crystal, symmetry, case, functional, remark, result
Pd_Cu in Cu(100) (site depth 1.8 Å), -, -, rev-vdW-DF2, this method missed its lab check on pure metals, energy to replace one copper atom with palladium using the elemental solids as reservoirs -0.35 eV; E_segr from a like site at 5.4 Å depth to this site (negative if exothermic) 0.05 eV
4H-carborundum, P63mc, "(Si(C) + H(i)) complex, on the quasi-cubic site of C, net spin 0 μB at charge +1 and 1 μB at charge 0, in a metastable form at charge 0", HISS, one charge is never the lowest (negative U), configuration-coordinate difference ΔQ between the q = +1 and q = 0 equilibrium geometries 1.18 amu^½ Å; ΔR_max between charge states +1 and 0 0.42 Å
c-boron nitride, -, "Mn(B) center, charge 0, spin 2, about D2d symmetry, nucleus: B with 4 N at 1.54 to 1.58 Å, 2.6 Å from the atom with the most spin, mean of 8 alike", r2SCAN on HSE06 geometries, "the ground state is unsure; the sign means little, as η is near 1", C_Q(¹¹B) -0.25 MHz
monoclinic ZrO2, P21/c, "Si on Zr's site next to Ti on Zr's site, charge -1, spin 1/2, about C1 symmetry, nucleus: Zr with 7 O at 2.07 to 2.25 Å, 3.37 Å from the atom with the most spin", r2SCAN on HSE06 geometries, -, Voronoi spin population of the atom 0.004 electrons
the product complex of the gas-phase reaction Hf(MeCp)2(CH3)2 + SiH(NH2)3 → HfH(MeCp)2(CH3) + Si(CH3)(NH2)3, -, singlet; second reactant: a molecular model of a hydride on nitride; surface modeled: silicon nitride, r2SCAN-D4//ωB97X-D3(BJ), not checked against measurements, 298 K enthalpy referenced to the isolated reactants -50.9 kJ mol⁻¹
dissociation of adsorbed CH2NH2 into adsorbed CH2 and NH2 on the Al-terminated Ni2Al3(10-11) surface, -, -, optB88-vdW//rev-vdW-DF2, the same calculation in rev-vdW-DF2 missed its lab check, activation barrier relative to the adsorbed reactant 1.30 eV
CH3OH* → CH3* + OH* step on chd-precovered Ru(0001) (1.9 chd nm⁻²), -, "1.59 nm² cell, chd: 1,3-cyclohexadiene", harmonic transition-state theory on rev-vdW-DF2, this method missed its lab check on clean surfaces' barriers; a structure isn't fully relaxed, "log10 of the forward rate constant in s⁻¹ at 200 °C -0.7; log10 of the forward rate constant in s⁻¹ at 300 °C 1.9; log10 of the forward rate constant in s⁻¹ at 400 °C 3.8; log₁₀(k_−1/s⁻¹), reverse step, per site with θ = 1 for each reacting adsorbate, T = 300 °C -6.3; log10 of the unblocked reaction probability per gas-surface encounter at 300 °C (no blocking by the layer) -8.7"
V adatom on free-standing 1L 1H-MoSe2 with a MoSe6 nanopore (one Mo and all six Se bonded to it absent), -, at the transition state for passing through, r2SCAN+rVV10, the spin state depends on the k-mesh; the top is a crossing of two electronic states, site-projected moment of V (Hirshfeld scheme) 2.38 μ_B; net spin magnetization 5 μ_B